DFT results

amorphous SiO₂ with 4.1 OH/nm², band of the antisymmetric Si-O stretch of O bonded to two Si (one mode per cell) at the reacting site before the step O-H* + O-SiH3* → (O)2SiH2* + H2 (earlier: SiH3(NiPr2) binds at O-H and loses NiPr2 as HNiPr2), 1.5 nm² cell by DFT-PBEsol (remark: one small patch, and a learned potential made the glass) → average length of the bonds undergoing the stretching vibration 1.652 Å